With HSE06, we obtain for the BiAu$_2$Sr$_2$ (1 1 0) surface (Cmmm, no. 65) (13.5 Å film) a calculated band gap of 0.00 eV.
Calculations on ordered Ga$_{0.5}$Al$_{0.5}$P$_{0.5}$As$_{0.5}$ (Cm, no. 8) with HSE06 yield a calculated band gap of 2.10 eV.
Calculations on the HgAg$_2$GeS$_2$Te$_2$ (1 1 0) surface (Fmm2, no. 42) (12.0 Å film) with HSE06 yield a calculated band gap of 1.84 eV.
Calculations on ScSeS (P$\bar{1}$, no. 2) with r2SCAN-L yield a calculated band gap of 1.32 eV.
Calculations on the (010) Nb2WRuO8 surface (Cmmm) (slab thickness = 6.9 Å) with HSE06 yield a calculated band gap of 0.00 eV.
With PBEsol, we obtain for Sr2GaTe4 (P21/m) a calculated band gap of 0.00 eV.
With PBEsol, we obtain for the TiTaSi$_2$ (11$\bar{2}$0) surface (R$\bar{3}$m, no. 166) (5.4 Å film) a calculated band gap of 0.00 eV.
With HSE06, we obtain for CuLaBaS$_3$ (Cmcm, no. 63) a calculated band gap of 2.30 eV.